Computed values

N2 adsorbed on a bare TiSi2 (C54) (001) slab, molecular adsorption, coverage 0.64 nm⁻²; r²SCAN+rVV10 (remark: the thin slab distorts; the surface is metastable, as it has a lower form; a bond of the surface opens); Q_Bader(adsorbate), net: -2.61 e; work function shift upon adsorption: 0.12 eV
CH2NC on N-terminated ε-TaN(10-11); rev-vdW-DF2; adsorbate net charge from Bader charge analysis: -1.40 e; adsorption-induced work function change at a coverage of one adsorbate per 1.12 nm²: 0.19 eV; largest harmonic frequency of the adsorbed species: 3063 cm-1
Al(CH3)2Cl2 on Al-terminated gamma-TiAl(110); rev-vdW-DF2 (remark: some starts fell apart, so it may be short-lived); adsorbate net charge from Bader charge analysis: -0.95 e; adsorption-induced work function change at a coverage of one adsorbate per 1.37 nm²: 0.32 eV; largest harmonic frequency of the adsorbed species: 3012 cm-1
Mo(CO)2(ads) on Mo(110); rev-vdW-DF2; adsorbate net charge from Bader charge analysis: -1.83 e; adsorption-induced work function change at a coverage of one adsorbate per 1.12 nm²: -0.12 eV; largest harmonic frequency of the adsorbed species: 1153 cm-1
CH3C(O)2CHC(CH3)O adsorbed on Ru(0001); rev-vdW-DF2; adsorbate net charge from Bader charge analysis: -1.29 e; adsorption-induced work function change at a coverage of one adsorbate per 1.02 nm²: -0.61 eV; largest harmonic frequency of the adsorbed species: 3047 cm-1
RhO(CH2CHCHCH2)(ads) on Rh(211); rev-vdW-DF2; adsorbate net charge from Bader charge analysis: -0.70 e; adsorption-induced work function change at a coverage of one adsorbate per 1.07 nm²: -0.42 eV; largest harmonic frequency of the adsorbed species: 3043 cm-1
chlorine adatom on the clean GaP (110) surface, adsorbate surface density 0.80 × 10¹⁸ m⁻²; r²SCAN+rVV10; Q_Bader(adsorbate), net: -0.62 e; adsorption-induced vacuum level shift: 0.34 eV; size of the Hirshfeld-partitioned spin moment on the adsorbed species: 0.00 μ_B
PH2 adsorbed at the (011) face of IrSi with Si termination (axis convention b < a < c); rev-vdW-DF2; adsorbate net charge from Bader charge analysis: 0.19 e; adsorption-induced work function change at a coverage of one adsorbate per 1.57 nm²: -0.29 eV; largest harmonic frequency of the adsorbed species: 2344 cm-1